{"formula": "monoclinic SrLaFeSnO6", "sg": "Pc, #7", "xc": "r2SCAN+U", "magnetization M [μB/atom]": 0.00}
{"formula": "trigonal CaPaNi2P2", "sg": "P-3m1, #164", "xc": "r²SCAN", "absorptive part ε_2 of the interband dielectric function averaged from 800 to 2500 nm": 17}
{"formula": "SnAs2Se4", "sg": "R-3m", "case": "119Sn Mössbauer spectrum", "xc": "r2SCAN+rVV10", "Sn isomer shift relative to CaSnO3 or SnO2 [mm/s]": 3.53, "electric quadrupole splitting at the tin nucleus [mm/s]": 0.09, "electric field gradient (EFG) V_zz at tin nuclei [×10²¹ V/m²]": -1.12, "Sn quadrupolar asymmetry parameter η_Q": 0.00}
{"formula": "monoclinic Cu3SnSeS3", "sg": "Cm, #8", "xc": "r²SCAN", "interband part of Im ε(ω) at a photon energy of 0.5 eV": 21, "interband part of Im ε(ω) at a photon energy of 0.75 eV": 5.9, "interband part of Im ε(ω) at a photon energy of 1 eV": 2.7, "interband part of Im ε(ω) at a photon energy of 1.25 eV": 1.1, "interband part of Im ε(ω) at a photon energy of 1.5 eV": 1.3, "interband part of Im ε(ω) at a photon energy of 2 eV": 4.3}
{"formula": "cubic MgHf3N4", "sg": "Pm-3m, #221", "xc": "r²SCAN", "orbital-resolved DOS at E_F for Hf 5d (eV⁻¹ per Hf atom)": 0.28, "orbital-resolved DOS at E_F for N 2p (eV⁻¹ per N atom)": 0.062}
{"formula": "monoclinic CuAu5", "sg": "C2/m, #12", "xc": "r²SCAN", "orbital-resolved DOS at E_F for Cu 3d (eV⁻¹ per Cu atom)": 0.091, "orbital-resolved DOS at E_F for Au 5d (eV⁻¹ per Au atom)": 0.085}
{"formula": "monoclinic CuMn4O8", "sg": "C2/m, #12", "xc": "r2SCAN+U shifted to the HSE06 gap", "n (λ = 589 nm, E at 8° to a)": 2.30, "refractive index at 589 nm nearly normal to the ab plane": 2.43, "n_b(589 nm)": 2.56}
{"formula": "rhombohedral Sr2PdZnAl6", "sg": "R-3, #148", "xc": "r²SCAN", "mean atomic volume [Å3/atom]": 21.9}